crystal & space group & system & method & remark & log10 of the boron solubility (atoms per host atom) at 100 °C & log10 of the boron solubility (atoms per host atom) at 400 °C & log10 of the boron solubility (atoms per host atom) at 800 °C \\
\hline
VC (vanadium carbide) & Fm$\bar{3}$m, No. 225 & interstitial boron atom (B$_{i}$), P_B$_{2}$H$_{6}$ = P_H$_{2}$ = 1 bar, solid solution only, compounds not considered & r2SCAN+rVV10 on rescaled r2SCAN geometries & not checked against measurements; run without spin, though r2SCAN would give the crystal moments & -17.2 & -7.3 & -2.6 \\